Calculated properties

A Zn atom (bonded to 4 O at 1.91 to 2.06 Å) (the highest in coupling of 3 such) in amorphous Ga-Zn mixed oxide with a molar Ga-to-Zn ratio of 1:2 (pristine structure from quench run 4) was studied in r2SCAN (remark: such values missed their lab check; a learned potential made the glass), where its quadrupole coupling C_Q of ⁶⁷Zn equals 21.3 MHz and its field-gradient asymmetry η equals 0.11.
Within HSE06, H interstitial near the amorphous La2O3/amorphous SiO2 interface (interface 1, depth 5.5 Å into a-La2O3, CN(La) = 1 and CN(O) = 1 for charge +2, CN(La) = 4 for charge -1) (remark: one site in one model; a metastable level; the H stays a proton, with its electrons on the stack's own atoms; not converged with the cell's size; its depth differs with its charge; this method missed its lab check) is found to have a transition level above valence band of amorphous La2O3 (0/-1) of 2.15 eV, a transition level below conduction band of amorphous La2O3 (0/-1) of 2.57 eV, a transition level above valence band of amorphous SiO2 (0/-1) of 4.30 eV and a transition level below conduction band of amorphous SiO2 (0/-1) of 3.17 eV.
the reaction MoH2Cp2* → MoH2(Cp)* + (Cp)* on Mo(321) precovered with 6.6 CO per nm² (surface cell area 1.67 nm²) was studied in r²SCAN+rVV10//rev-vdW-DF2 (remark: the same calculation in rev-vdW-DF2 missed its lab check on clean surfaces' barriers; an adsorbate's ring lies on the surface, and has nearly left its metal; the barrier may be too high, as the path starts above the reactants' lowest state), where its activation barrier from the adsorbed reactant equals 0.45 eV.
Within r²SCAN with a full core hole, an O atom (neighbours Ga at 1.82 Å (which has 4 O), Ga at 1.91 Å (4 O), Ga at 2.06 Å (6 O); 2.67 Å from the defect) at an O vacancy (charge 0; the missing O was bonded to 3 Ga; nearest metals Ga at 1.6 Å, Ga at 1.6 Å, Ga at 2.3 Å, Ga at 3.3 Å and Ga at 3.7 Å) in amorphous Ga-Zn mixed oxide with a molar Ga-to-Zn ratio of 5:1 (broadening of 1 eV, energy axis shifted so the ZnO peak matches experiment) (remark: such values missed their lab check; a learned potential made the glass) is found to have an onset of the O K-edge absorption (where the cross-section reaches 0.25 Mb) of 532.35 eV, a centroid of the O K-edge absorption (over 528 to 548 eV) of 538.61 eV, a peak energy of the O K-edge absorption (1st of 2 peaks) of 536.1 eV and a peak energy of the O K-edge absorption (2nd of 2 peaks) of 541.5 eV.
A substitutional Ni impurity at the B site in c-BN (charge -1, spin 1, about Cs symmetry, nucleus: B with 4 N at 1.50 to 1.58 Å, 2.64 Å from the atom with the most spin, mean of 2 alike) was studied in HSE06 (remark: in a test radical the isotropic part was over 25% off the all-electron value), where its principal ¹¹B hyperfine value (smallest in size) equals 0.21 MHz, its principal ¹¹B hyperfine value (middle in size) equals -3.30 MHz, its principal ¹¹B hyperfine value (largest in size) equals -3.42 MHz and its core-polarization part of the isotropic ¹¹B hyperfine coupling equals 0.16 MHz.
Within PW6B95-D3(BJ)//ωB97X-D3(BJ), an intermediate of the gas-phase ligand exchange Sc(acac)3 + AlH3 → ScH(acac)2 + AlH2(acac) (singlet, with both the old and the new bonds, off the path; acac: acetylacetonate) (remark: not checked against measurements) is found to have an enthalpy at 298 K relative to the separated reactants of -120.6 kJ/mol.
Within transition-state theory on RPBE//r²SCAN+rVV10, the ligand transfer F* + BCl3 → Cl* + BFCl2, which hands Cl to a top Li atom (originally bonded to 5 F) on LiF (100) (1.18 nm² surface cell) (remark: r2SCAN+rVV10 missed its lab check on barriers; a lower path may exist; the saddle may be that of another motion; this method's largest rise lies between other states) is found to have a log10 of the rate of crossing the barrier in s⁻¹ (from the gas at 1 Torr, per free site, 150 °C) of -3.7, a log10 of the rate of crossing the barrier in s⁻¹ (from the gas at 1 Torr, per free site, 250 °C) of -2.8 and a log10 of the rate of crossing the barrier in s⁻¹ (from the gas at 1 Torr, per free site, 350 °C) of -2.1.
A recoiling Ga atom in InGaAs2 (CuAu-ordered zinc blende structure, bonded to 4 As, 144-atom cell at 0 K, kicked along [-0.61 -1 0.69], 12° from pointing at a bonded neighbour, on a line that passes 0.5 Å from the As atom 2.4 Å ahead) was studied in r²SCAN molecular dynamics, where its greatest kinetic energy of any other atom (after a recoil of 17.2 eV) equals 12.0 eV.
Within r²SCAN on HSE06 geometries, a vacant O site next to a substitutional Nb impurity at the Hf site in baddeleyite-type HfO2 (charge 0, spin 1/2, on the O site with 4 Hf at a mean 2.20 Å, about C1 symmetry, nucleus: O with 1 Nb at 2.04 Å and 2 Hf at 2.05 to 2.11 Å, 2.04 Å from the atom with the most spin) is found to have a net spin on the atom (in its Voronoi cell) of 0.049 electrons.
Within harmonic transition-state theory on optB88-vdW//rev-vdW-DF2, the reaction MoF5* → MoF4* + F* on Si-terminated tetragonal MoSi2(112) precovered with 16.9 Si per nm² (1.24 nm² cell) (remark: the same calculation in rev-vdW-DF2 missed its lab check on clean surfaces' barriers; the surface itself rearranges; the layer rearranges into a lower form than its reference; an adsorbed state may be short-lived; a ligand has nearly left the adsorbed molecule; the layer has a lower arrangement that the search missed; counts from the reactant's rearranged layer; no saddle, as the path falls straight to the products; may be too fast, as any rise to the separated fragments isn't counted) is found to have a log10 of the forward rate constant in s⁻¹ (200 °C) of 12.1, a log10 of the forward rate constant in s⁻¹ (300 °C) of 12.1 and a log10 of the forward rate constant in s⁻¹ (400 °C) of 12.1.
The etch reaction CoO(s) + 2 HCl(g) + 2 PMe3(g) → CoCl2(PMe3)2(g) + H2O(g) of CoO (bulk) [Fm-3m] was studied in HSE06-D3(BJ)//r²SCAN+rVV10 (remark: only r2SCAN+rVV10 has a lab check's verdict; another spin state is close in energy), where its overall reaction energy per atom removed equals -2.24 eV.
Within harmonic transition-state theory on RPBE//rev-vdW-DF2, the reaction Ti(N(CH3)2)2Cl2* → Ti(CH3NCH2)(N(CH3)2)Cl2* + H* on Si-terminated C54-TiSi2(111) precovered with 8.8 Si per nm² (surface cell area 1.36 nm²) (remark: may be too fast, as any rise to the separated fragments isn't counted; the reactant is unbound in this method, so this means little) is found to have a log10 of the forward rate constant in s⁻¹ (200 °C) of 7.6, a log10 of the forward rate constant in s⁻¹ (300 °C) of 8.7 and a log10 of the forward rate constant in s⁻¹ (400 °C) of 9.4.
Within rev-vdW-DF2, Al(N(CH3)2)3Br* → Al(N(CH3)2)2Br* + N(CH3)2* on the Al-terminated D0₂₃ ZrAl3(110) surface (remark: this method puts whole depositions too far uphill) is found to have a reaction energy (each species adsorbed separately) of -1.27 eV.
A substitutional Si impurity at the O site in trigonal YOF was studied in r2SCAN (remark: this charge state isn't settled), where its displacement of the Si atom from the lattice site (charge +2) equals 2.00 Å.
A Cl atom (bonded to 3 Co of the surface) of the adsorbed product of the step BCl3 → BCl2* + Cl* on clean (0001) surface of cobalt (surface coverage 1.19 nm⁻²) was studied in PBEsol ΔSCF on r²SCAN+rVV10 geometries (remark: not checked against measurements; the product may have lower forms), where its core-level Cl 2p3/2 binding-energy shift (relative to Cl bonded to B in gaseous BCl3, after adding the adsorbate-free surface's work function) equals -2.98 eV.
Within r²SCAN ΔSCF on HSE06 geometries, a Si atom (bonded to 1 N at 1.76 Å, 1 O at 1.79 Å and 2 C at 1.80 to 1.82 Å; bonded to the added N; 0.9 Å into the 4H-SiC from the interface) at N on C's site with added H (charge +2; 0.5 Å into the 4H-SiC from the interface) in a stack of SiO2 film on (11-20)-oriented 4H-SiC (remark: atoms' shifts narrowly missed their lab check; one small model of the interface; the frozen core made Si's shifts 12% too large in test molecules) is found to have a core-level Si 2p binding-energy shift (relative to the mean line inside the 4H-SiC without the defect) of 2.71 eV.
Within r2SCAN, Na_{i} migration in tetragonal Ta4N3 [I4/mmm] (NaCl-derived structure with ordered structural vacancies) (remark: not checked against measurements; the ideal crystal is unstable in this method) is found to have a migration barrier (within the (001) plane) of 2.02 eV, a migration barrier (in all three dimensions) of 2.79 eV and a solution energy at the highest saddle (against bulk Na) of 10.78 eV.
Within PW6B95-D3(BJ)//ωB97X-D3(BJ), the gas-phase abstraction MoCp2Cl2 + CH3 → MoCp2Cl + CH3Cl (remark: the same calculation in ωB97M-V missed its lab check on activation energies) is found to have an activation enthalpy at 298 K (from separated reactants, doublet path) of 32.0 kJ/mol.
Within r2SCAN, Be-Si co-doped wurtzite AlN with 4.17% Be and 4.17% Si on the cation sites (zero stress, one Al44Be2Si2N48 SQS supercell, coherent switching path through the planar layered-hexagonal structure) (remark: the same calculation in r2SCAN+rVV10 missed its lab check; real films switch at far lower fields) is found to have an intrinsic coercive field from the path's steepest slope (forward) of 32.8 MV/cm and an intrinsic coercive field from the path's steepest slope (backward) of 33.1 MV/cm.
Within r2SCAN, Mn diffusion along the coincidence interface of Cu(111) with N-terminated wurtzite AlN(000-1) (13:9 lattice match, 13.9° rotation, strains of -2.2% and -2.2% in AlN) (remark: this method missed its lab check; an idealized interface; may depend on the cell's width; the cell's two interfaces act on each other across the thin layer) is found to have a segregation energy from its most stable site in bulk Cu (negative if bound) of -1.10 eV.
Co on Al's site in rhombohedral LaAlO3 [R-3c] (net spin 0 μB at charge 0 and 1 μB at charge -1, in a metastable form at charge -1) was studied in r2SCAN (remark: a lower electronic state was found; this method missed its lab check), where its transition level above valence band (0/-1) equals 2.83 eV and its transition level below conduction band (0/-1) equals 1.56 eV.
An N atom (bonded to 1 N at 1.52 Å, 2 Si at 1.90 to 1.92 Å and 1 Ga at 2.14 Å; 0.0 Å from the defect's centre; 1.4 Å into the amorphous Si3N4 from the interface at the Ga face (0001) of GaN) at an N dangling bond (backed by two Si and one Ga) (charge +1; 1.4 Å into the amorphous Si3N4 from the interface at the Ga face (0001) of GaN) in a stack of Si3N4 on polar-face GaN was studied in PBEsol ΔSCF on HSE06 geometries (remark: atoms' shifts narrowly missed their lab check; one small model of the interface; includes this model's interface dipole), where its core-level N 1s binding-energy shift (relative to the mean line inside the GaN without the defect) equals 2.47 eV, its initial-state part of the N 1s shift (relative to the mean line inside the GaN without the defect) equals 2.16 eV and its final-state (screening) part of the N 1s shift (relative to the mean line inside the GaN without the defect) equals 0.31 eV.
An O atom (bonded to 1 In and 2 Ga; 3.66 Å from the defect) at interstitial H (charge +1; as a hydroxyl; nearest metals Ga at 2.5 Å, Ga at 2.5 Å, Ga at 3.3 Å, Zn at 3.4 Å and Ga at 3.5 Å) in amorphous In-Ga-Zn-O (In:Ga:Zn = 1:3:2) was studied in r2SCAN (remark: such values missed their lab check; a learned potential made the glass), where its quadrupole coupling C_Q of ¹⁷O equals 5.33 MHz and its field-gradient asymmetry η equals 0.43.
H in an interstitial position next to a substitutional Cl impurity at the O site in monoclinic ZrO2 [P21/c] (charge -1, at a 3-fold site of O, C1 symmetry, local vibrational mode: the highest of 3) was studied in HSE06 at r²SCAN's lattice, where its harmonic wavenumber (72-site cell, one k-point) equals 1548 cm-1.
Within r2SCAN, an In atom (bonded to 5 O; 3.95 Å from the defect) at an O vacancy with one H 6.8 Å away (charge +1; as H on metal; the missing O was bonded to 2 In, 1 Ga and 1 Zn; the metals nearest to the vacant site are Zn at 1.9 Å, In at 1.9 Å, Ga at 2.3 Å, In at 2.5 Å and In at 3.4 Å) in amorphous In-Ga-Zn oxide (In:Ga:Zn = 3:2:1) (remark: not checked against measurements; a learned potential made the glass; includes a lasting rearrangement of the glass; without the cell's charged background, about 0.2 eV higher per unit of positive charge; with the core hole its sign may differ) is found to have an initial-state In 1s binding-energy shift (relative to its element's mean in the defect-free film) of -0.16 eV and an initial-state In 1s binding-energy shift (relative to the same atom without the defect) of 0.07 eV.
Within RPBE//rev-vdW-DF2, CHOH adsorbed on Ru(0001) with an O precoverage of 9.8 nm⁻² (surface cell area 1.02 nm²) (remark: the same calculation in rev-vdW-DF2 missed its lab check on clean surfaces) is found to have a formation energy (against CH4(g), H2O(g) and H2(g)) of 2.12 eV.
Within PBEsol on HSE06 geometries, Li in an interstitial position next to a substitutional Li impurity at the Ga site in beta-Ga2O3 [C2/m] (charge 0, spin 1/2, on the Ga site with 4 O at a mean 1.84 Å, about C1 symmetry, nucleus: Ga with 4 O at 1.82 to 1.86 Å, 3.31 Å from the atom with the most spin) (remark: a lower, rearranged state exists) is found to have a quadrupole coupling eQVzz/h of ⁶⁹Ga of 16.1 MHz and a net spin on the atom (in its Voronoi cell) of -0.001 electrons.
Within r²SCAN+rVV10, the reaction Ti* + 4 F* + H(Me2amd)(g) → Ti vacancy + TiF3(Me2amd)(g) + HF(g) (Me2amd = N,N'-dimethylacetamidinate) at a top Ti atom (originally bonded to 4 O and 2 F) on fluorinated anatase TiO2(101), with 10.3 F per nm² (1.16 nm² cell) (remark: this method missed its lab check on which materials etch) is found to have an overall reaction energy per atom removed of 3.98 eV.
Within optB86b-vdW on r²SCAN geometries, a substitutional Cd impurity at the Ta site in trigonal Ta2N [P-31m] (remark: not checked against measurements) is found to have a solution energy (against bulk Cd and bulk Ta) of 3.29 eV.
Within r2SCAN, a recoiling C atom in SiC [F-43m] (bonded to 4 Si, 184-atom cell at 0 K, kicked along [-0.2 -1 -0.57], 29° from pointing at a bonded neighbour, on a line that passes 0.9 Å from the Si atom 1.6 Å ahead, one trajectory after a recoil of 35.7 eV) (remark: not checked against measurements) is found to have an energy stored in the relaxed damage of 6.42 eV.
Within HISS, N on Si's site near the interface of pseudomorphic Si0.75Ge0.25 on Si(001) (Si0.75Ge0.25 side of interface 1, depth 3.1 Å, 4 Si first neighbours) (remark: one site in one model; the same calculation in HSE06 missed its lab check) is found to have a transition level above valence band of Si0.75Ge0.25 (+1/0) of 0.12 eV and a transition level above valence band of Si0.75Ge0.25 (0/-1) of 0.89 eV.
Within PBEsol on HSE06 geometries, a vacant Ga site next to a substitutional W impurity at the In site in monoclinic ZnGaInO4 [P2/m] (Ga and Zn ordered in rows, charge -1, spin 1/2, on the In site with 6 O at a mean 2.19 Å, about C1 symmetry, nucleus: O with 1 W at 2.00 Å, 1 Ga at 2.09 Å and 2 In at 2.27 to 2.31 Å, 2.0 Å from the atom with the most spin) (remark: sensitive to the k-mesh) is found to have an isotropic ¹⁷O hyperfine coupling a of -2.65 MHz, an axial ¹⁷O hyperfine coupling b (A∥ = a + 2b) of -4.63 MHz and a net spin on the atom (in its Voronoi cell) of 0.044 electrons.